Relaxed structures from a DFT study of the reaction Rh(hfac)(CO)2* → Rh(CF3C(O)CC(CF3)O)(CO)2* + H* on Rh(111) precovered with 11.4 Al per nm²

They can include metastable forms and reference structures, such as a clean host or a free molecule. Learned potentials proposed many of the starting structures, and made any amorphous part.

A slab (Al18Rh100), relaxed in rev-vdW-DF2 with the first 50 atoms held:
118
Lattice="13.4753 0 0 -6.7377 11.67 0 0 0 25" pbc="T T F"
Rh 0 1.556 6
Rh 2.695 1.556 6
Rh 5.39 1.556 6
Rh 8.085 1.556 6
Rh 10.78 1.556 6
Rh -1.347 3.89 6
Rh 1.348 3.89 6
Rh 4.043 3.89 6
Rh 6.738 3.89 6
Rh 9.433 3.89 6
Rh -2.695 6.224 6
Rh 0 6.224 6
Rh 2.695 6.224 6
Rh 5.39 6.224 6
Rh 8.085 6.224 6
Rh -4.043 8.558 6
Rh -1.347 8.558 6
Rh 1.348 8.558 6
Rh 4.043 8.558 6
Rh 6.738 8.558 6
Rh -5.39 10.892 6
Rh -2.695 10.892 6
Rh 0 10.892 6
Rh 2.695 10.892 6
Rh 5.39 10.892 6
Rh 1.348 0.778 8.2
Rh 4.043 0.778 8.2
Rh 6.738 0.778 8.2
Rh 9.433 0.778 8.2
Rh 12.128 0.778 8.2
Rh 0 3.112 8.2
Rh 2.695 3.112 8.2
Rh 5.39 3.112 8.2
Rh 8.085 3.112 8.2
Rh 10.78 3.112 8.2
Rh -1.347 5.446 8.2
Rh 1.348 5.446 8.2
Rh 4.043 5.446 8.2
Rh 6.738 5.446 8.2
Rh 9.433 5.446 8.2
Rh -2.695 7.78 8.2
Rh 0 7.78 8.2
Rh 2.695 7.78 8.2
Rh 5.39 7.78 8.2
Rh 8.085 7.78 8.2
Rh -4.043 10.114 8.2
Rh -1.347 10.114 8.2
Rh 1.348 10.114 8.2
Rh 4.043 10.114 8.2
Rh 6.738 10.114 8.2
Rh 8.082 0 10.348
Rh 2.697 0 10.363
Rh 13.471 0 10.358
Rh -1.34 2.327 10.368
Rh 1.346 2.335 10.363
Rh 4.043 2.324 10.354
Rh 6.735 2.338 10.36
Rh 9.431 2.334 10.352
Rh 0.007 4.667 10.363
Rh 2.698 4.673 10.373
Rh 5.395 4.665 10.358
Rh 8.089 4.67 10.371
Rh 10.772 4.669 10.354
Rh -4.038 6.999 10.375
Rh -1.353 7.005 10.355
Rh 1.347 7.007 10.354
Rh 4.054 6.996 10.373
Rh 6.741 7 10.353
Rh -5.383 9.342 10.351
Rh -2.694 9.335 10.373
Rh 0.005 9.334 10.372
Rh 2.691 9.333 10.36
Rh 5.386 9.33 10.37
Rh -1.352 11.667 10.37
Rh 4.04 11.665 10.395
Rh 8.089 1.552 12.549
Rh 0.024 6.228 12.549
Rh -0.003 1.561 12.638
Rh 2.667 1.585 12.587
Rh 10.767 1.57 12.631
Rh -1.343 3.88 12.56
Rh 1.338 3.898 12.648
Rh 4.043 3.91 12.561
Rh 6.722 3.901 12.623
Rh 9.423 3.874 12.603
Rh -2.682 6.212 12.643
Rh 2.697 6.231 12.624
Rh 5.389 6.226 12.63
Rh 8.064 6.232 12.603
Rh 1.386 8.541 12.604
Rh 6.722 8.549 12.56
Rh -4.067 8.567 12.637
Rh -1.331 8.563 12.636
Rh 4.036 8.553 12.619
Rh -5.43 10.909 12.586
Rh -2.717 10.909 12.637
Rh 0.006 10.909 12.585
Rh 2.665 10.884 12.628
Rh 5.383 10.889 12.629
Rh 5.382 1.579 12.658
Al 5.431 0.01 14.614
Al 2.462 0.144 14.584
Al 12.158 0.731 14.594
Al 9.322 0.857 14.563
Al 6.878 2.319 14.589
Al 3.854 2.523 14.577
Al -0.038 3.159 14.592
Al 10.828 4.398 14.561
Al 8.007 4.72 14.582
Al 4.085 5.355 14.587
Al 1.307 5.615 14.591
Al -1.183 6.939 14.585
Al 9.388 6.988 14.61
Al 5.492 7.778 14.59
Al -2.706 9.341 14.624
Al 0.308 9.442 14.566
Al 7.792 9.446 14.581
Al 3.903 10.037 14.595
